r2SCAN+rVV10 on rescaled rev-vdW-DF2 geometries gives the O_Zr defect 1.1 Å beneath the Si-terminated (021) surface of ZrSi$_{2}$ (axes c < a < b, O relaxes off the site) (remark: the same calculation in rev-vdW-DF2 missed its lab check on pure metals; metastable, as the impurity lies over 1 eV lower away from the site) a substitution energy (O taken from gaseous H2O minus H2, Zr returned to solid Zr) of 3.75 eV and a segregation energy (from the like site 4.6 Å deep, negative if this site is favored) of -0.68 eV.

BEEF-vdW on rescaled rev-vdW-DF2 geometries gives N in place of one Si atom 5.1 Å below the Si-terminated C49-TiSi2(021) surface (axes a < c < b, N relaxes off the site) (remark: the same calculation in rev-vdW-DF2 missed its lab check on pure metals; the real surface would probably be partly covered by its own adatoms) a substitution energy (N taken from gaseous NH3 minus 3/2 H2, Si returned to solid Si) of 3.03 eV.

r2SCAN+rVV10 on rescaled rev-vdW-DF2 geometries predicts that Al/Sc-terminated Al$_{3}$Sc(111) with one Al atom 4.9 Å below the surface replaced by Ga (remark: the same calculation in rev-vdW-DF2 missed its lab check on pure metals) has a substitution energy (Ga taken from gaseous GaH3 minus 3/2 H2, Al returned to solid Al) of -1.67 eV.

BEEF-vdW on rescaled rev-vdW-DF2 geometries predicts that one Ge atom filling a single Ni vacancy 4.2 Å beneath the Al/Ni-terminated (110) facet of NiAl (remark: the same calculation in rev-vdW-DF2 missed its lab check on pure metals) has a substitution energy (Ge taken from solid Ge, Ni returned to ferromagnetic solid Ni) of 2.49 eV.

RPBE on rescaled rev-vdW-DF2 geometries predicts that Br_Al in Al$_{3}$Ti(110) (Al termination, depth 5.4 Å) (remark: the same calculation in rev-vdW-DF2 missed its lab check on pure metals) has a substitution energy (Br taken from gaseous HBr minus ½ H2, Al returned to solid Al) of 2.61 eV.

BEEF-vdW on rescaled rev-vdW-DF2 geometries gives Zn in place of one Mo atom 0.7 Å below the Mo(111) surface (remark: the same calculation in rev-vdW-DF2 missed its lab check on pure metals) a substitution energy (Zn taken from solid Zn, Mo returned to solid Mo) of -0.10 eV and a segregation energy (from the like site 5.2 Å deep, negative if this site is favored) of -1.03 eV.

rev-vdW-DF2 predicts that substitutional W at the Mo site 4.6 Å below the Mo/Si-terminated (110) surface of tetragonal MoSi$_{2}$ (remark: this method missed its lab check on pure metals) has a substitution energy (W taken from solid W, Mo returned to solid Mo) of 0.44 eV.

RPBE on rescaled rev-vdW-DF2 geometries gives substitutional S at a site 4.4 Å below the W(110) surface (remark: the same calculation in rev-vdW-DF2 missed its lab check on pure metals) a substitution energy (S taken from gaseous H2S minus H2, W returned to solid W) of 2.79 eV.

rev-vdW-DF2 gives Si-terminated MnP-type RhSi(011) with Zn substituted for one Rh atom 0.5 Å below the surface (axes b < a < c) (remark: this method missed its lab check on pure metals) a substitution energy (Zn taken from solid Zn, Rh returned to solid Rh) of 1.47 eV and a segregation energy (from the like site 3.3 Å deep, negative if this site is favored) of -0.36 eV.

rev-vdW-DF2 predicts that Br in place of one Si atom 2.7 Å below the Si-terminated IrSi(011) surface (axes b < a < c) (remark: this method missed its lab check on pure metals; a whole plane shifted sideways, so it may depend on the slab's size) has a substitution energy (Br taken from gaseous HBr minus ½ H2, Si returned to solid Si) of 4.37 eV.

BEEF-vdW on rescaled rev-vdW-DF2 geometries gives Ti substituting for one Rh atom in the outermost plane of stepped Rh(211) (remark: the same calculation in rev-vdW-DF2 missed its lab check on pure metals) a substitution energy (Ti taken from solid Ti, Rh returned to solid Rh) of -1.97 eV and a segregation energy (from the like site 4.5 Å deep, negative if this site is favored) of 0.24 eV.

rev-vdW-DF2 predicts that Br_Al in RuAl(100) (Al termination, depth 2.8 Å) (remark: this method missed its lab check on pure metals) has a substitution energy (Br taken from gaseous HBr minus ½ H2, Al returned to solid Al) of 4.37 eV and a segregation energy (from the like site 5.8 Å deep, negative if this site is favored) of 0.05 eV.